compound & space group & method & K0 [GPa] \\
\hline
PdCu₂Ag & P4/mmm & DFT-r2SCAN & 151 \\